## cubic cesium potassium rhodium fluoride (Cs$_2$KRhF$_6$) in Fm-3m, (110)-oriented surface, 12.7 Å thin film
r2SCAN meta-GGA results
electron affinity: 2.54 eV

## cubic tantalum aluminum sulfide (Ta$_4$AlS$_8$) in F-43m
r2SCAN meta-GGA results
density of states within about 0.4 eV of the Fermi level: 0.440 states/eV per atom

## monoclinic cesium lithium cadmium oxide (CsLiCd$_3$O$_4$) in Cm, (010)-oriented surface, 3.7 Å thin film
r2SCAN meta-GGA results
surface energy: 0.51 J/m2

## Mg3Nb6O11 in P-3m1, Zn substituting for Mg (4-fold site), 1 in 6
HSE06 hybrid DFT results
substitution energy: 2.46 eV

## orthorhombic scandium indium aluminum nitride (Sc$_2$InAl$_2$N$_5$) in Imm2
HSE06 hybrid DFT results
lattice constant a: 3.057 Å
lattice constant b: 4.419 Å
lattice constant c: 15.34 Å

## orthorhombic In$_2$Ga$_2$P$_3$As in Fmm2, neutral As vacancy (V$_{As}$), 32-atom supercell, referenced to the pure elements
MACE-MPA-0+D3(BJ) (machine-learned potential) results
formation energy: 2.11 eV

## (11-20)-oriented rhombohedral Rh-Pt compound RhPt$_3$ surface in R-3m, 5.5 Å thin film
r2SCAN meta-GGA results
density of states within about 0.2 eV of the Fermi level: 1.684 states/eV per atom

## trigonal barium zirconium tantalum oxide (Ba$_3$Zr$_2$TaO$_9$) in P-3m1, Y substituting for Zr (Y$_{Zr}$), on 1 of 4 sublattice sites
PET-OMat-S (machine-learned potential) results
substitution energy: -1.30 eV

## tetragonal CaAgAsO$_4$ in I-4, K substituting for Ca (K$_{Ca}$), on 1 of 4 sublattice sites
r2SCAN meta-GGA results
substitution energy: 3.66 eV

## rhombohedral lead bismuth sulfide (PbBi$_2$S$_4$) in R-3m, free-standing 2D crystal, N = 2 layers
DFT-LDA results
ionization energy: 6.23 eV

## rhombohedral Fe-Co-Ni compound Fe$_5$Co$_2$Ni in R3m, Al substituting for Fe (Al$_{Fe}$) (site 2 of 5), on 1 of 20 sublattice sites
DFT (PBEsol) results
density of states within about 0.4 eV of the Fermi level: 1.005 states/eV per atom
spin polarisation near the Fermi level: -45.63 %
net spin moment of the cell: 63.84 μB
largest spin moment on one atom: 2.643 μB

## (010)-oriented orthorhombic Ti-Rh-Al compound TiRh$_6$Al$_5$ surface in Cmmm, 12.6 Å thin film
DFT-LDA results
density of states within about 0.2 eV of the Fermi level: 0.405 states/eV per atom

## Ru2IrSi3 in P4/mmm, (101) surface, 11.2 Å film
mBEEF results
density of states within about 0.2 eV of the Fermi level: 0.257 states/eV per atom

## (110)-oriented tetragonal Ti-Ta-Ru-Co compound Ti$_3$Ta$_2$Ru$_4$Co surface in P4mm, 8.6 Å thin film
DFT (PBEsol) results
density of states within about 0.2 eV of the Fermi level: 0.764 states/eV per atom

## (11-20)-oriented trigonal Ag-Cu-Al compound AgCuAl$_4$ surface in P3m1, 4.2 Å thin film
r2SCAN meta-GGA results
distance between the film's outermost nuclei: 2.866 Å
shortest distance between two atoms: 2.368 Å

## monoclinic nickel platinum fluoride (Ni$_2$PtF$_8$) in C2/m, (100)-oriented surface, 9.2 Å thin film
HSE06 hybrid DFT results
remark: not the ground state
largest spin moment on one atom: 1.796 μB

## MgCoO3 in R-3, (0001) surface, 9.0 Å film
optPBE-vdW results
remark: doubtful: it includes the strain energy of another functional's geometry
surface energy: 1.07 J/m2

## monoclinic strontium calcium vanadium oxide (Sr$_2$CaV$_2$O$_8$) in Cm
DFT (PBEsol) results
volume: 13.5 Å³/atom

## Fe5Ga in Cmmm, (100) surface, 5.9 Å film
HSE12 results
work function: 4.58 eV

## (10-10)-oriented hexagonal U-Ni-Al compound U$_2$Ni$_3$Al surface in P6$_3$/mmc, 13.4 Å thin film
DFT (PBEsol) results
density of states within about 0.2 eV of the Fermi level: 1.891 states/eV per atom
spin polarisation near the Fermi level: 28.25 %
largest spin moment on one atom: 1.214 μB

## ZnBr2 in I-42d
PBE0 results
calculated widest gap near the Fermi level: 5.302 eV
calculated gap between filled and empty levels: 5.302 eV

## tetragonal palladium mercury phosphide (Pd$_5$HgP) in P4/mmm
r2SCAN meta-GGA results
lattice constant a: 3.946 Å
lattice constant c: 7.039 Å

## YBiO3 in C2/c, Sn substituting for Bi, 1 in 8
DFT-LDA results
net spin moment of the cell: 1 μB
largest spin moment on one atom: 0.398 μB

## SnGe2 in C2/m, (100) surface, 9.0 Å film, hydrogen-capped
WC results
electron affinity: 4.00 eV